Calculations on a surface Hf atom (bonded to 6 O, and to Cl of the adsorbate; 3.1 Å below the adsorbate-free surface's top heavy atom) beside intact adsorbed SnCl4 on amorphous HfO₂ surface with OH at an areal density of 6.7 nm⁻² (coverage 0.84 per nm²) with r2SCAN+rVV10 (remark: one small patch, and a learned potential made the glass) yield a min. Hf-O bond distance of 2.04 angstrom, a length of the longest hafnium–oxygen bond of 2.21 angstrom and a Hf–Cl bond length to the adsorbate of 2.77 angstrom.